1. aluminum silicon lanthanum oxynitride glass (Al0.45Si0.42La0.13O0.983N0.484): a learned potential density 3.459 g/cm³, number density 79.686 atoms/nm³, mean coordination of the cations 4.535
2. Si-N glass (9 at.% N, balance Si, 2.351 g/cc): r2SCAN+rVV10 (remark: a learned potential made the glass) pressure -1.0 GPa